crystal  space group  system  theory  remark  electron effective mass m* [mₑ]
Sn2SiGeO8  Immm  -  GLLB-SC  -  0.28
ScOBiS2  P4/nmm  -  PBE+D3(BJ)-ATM  doubtful: the k-points may have missed a band edge, or a crossing of bands  0.22
K4Cl3Br  R-3m  +1% biaxial strain in the (0001) plane  DFT-PBEsol  -  0.42
BaZrO3  I4/mcm  -1% uniaxial strain along [001]  DFT (r2SCAN)  -  0.51
LuInTa2O8  P2  -  DFT (r2SCAN)  -  1.90
Al3PAs2  Imm2  -1.5% uniaxial deformation along [010]  PBE+D3  -  0.32
SnGeSi2O8  Imm2  +1% uniaxial strain along [010]  DFT-PBEsol  -  0.30
SnGeS4  P-3m1  -  r2SCAN+rVV10  -  0.40
W4SSe7  P3m1  ε_biax = +1.6% in the (0001) plane  DFT (LDA)  -  0.47
In5P4As  I-4m2  -  DFT (r2SCAN)  -  0.06
GaAl2N2P  P21  in the unit cell of GaAl2N2As  DFT-PBE  -  0.21
WMoS2Se2  P-6m2  -  DFT (r2SCAN)  -  0.62
ScGaO3  C2/m  -  DFT (r2SCAN)  doubtful  1.25
NaMgLaMoO6  F-43m  -  vdW-DF-cx  -  0.98
indium aluminum nitride InAl7N8  P3m1  in the unit cell of GaAl7N8  LAK  -  0.69
lead cadmium selenide PbCdSe2  Cm  in the unit cell of PbCdS2  DFT-PBEsol  -  0.47
Tl3SbTe3  R3m  +4.5% shear strain between [1-100] and [0001]  GLLB-SC  -  0.23
lead zinc sulfide PbZnS2  Cm  ε_biax = -0.75% in the (010) plane  DFT (LDA)  -  0.44
HfSiO4  P-3m1  under 1 GPa  DFT-PBEsol  -  0.95
ZrSiC2  P63mc  ε_biax = -3% in the (0001) plane  revPBE  -  0.45
hafnium zirconium oxide Hf3ZrO8  Amm2  -  SCAN  -  0.90
tin zinc oxide SnZnO2  P4mm  under 1.5 GPa  optB88-vdW+U  -  0.47
indium aluminum nitride InAl3N4  Cm  +1% strain along the [001] axis, no transverse cell relaxation  DFT-PBEsol  -  0.23
NbVO5  Cm  -1.6% biaxial strain in the (001) plane  rSCAN  -  1.51
AgP2BiSe6  -  sheet, +1.5% biaxial strain in its plane  revPBE+D3(BJ)  -  0.23
indium gallium aluminum nitride InGaAlN3  P3m1  -  DFT (LDA)  -  0.15
YLuSi2O7  C2  +0.8% uniaxial strain along [001]  TPSS  -  0.47
Ga3Al3PAs5  P3m1  -  DFT-PBE  -  0.08
Hf3SiO8  Immm  -2.25% biaxial strain parallel to (100), zero out-of-plane strain  DFT-PBEsol  -  0.91
hafnium zirconium oxide HfZrO4  P21/m  +1.6% biaxial strain parallel to (001), zero out-of-plane strain  DFT-PBEsol  -  0.85
cesium lithium tantalum oxide CsLiTa2O6  Fm-3m  -  DFT-PBEsol  -  0.39
PbSnSSe  Amm2  -0.8% uniaxial deformation along [100]  rev-vdW-DF2  doubtful  0.22